1. nitrogen on the oxygen site near the interface of a-Al2O3 on a-InGa3Zn2O8, 1.2 Å from interface 1 in a-Al2O3, coordinated by 2 Al and 1 Ga: r2SCAN (remark: one site in one model; shallow levels aren't counted; a charge that is stable in HSE06 wasn't tried in r2SCAN) stable charge with the Fermi level at the VBM of amorphous InGa3Zn2O8 1 e, stable charge with the Fermi level at the CBM of amorphous InGa3Zn2O8 -1 e